Computed values

tetragonal Y3Pd2Ag in P4/mmm; r2SCAN; imaginary part of the dielectric constant due to interband transitions at 0.5 eV: 45; imaginary part of the dielectric constant due to interband transitions at 0.75 eV: 20; imaginary part of the dielectric constant due to interband transitions at 1 eV: 12; imaginary part of the dielectric constant due to interband transitions at 1.25 eV: 11; imaginary part of the dielectric constant due to interband transitions at 1.5 eV: 9.1; imaginary part of the dielectric constant due to interband transitions at 2 eV: 6.5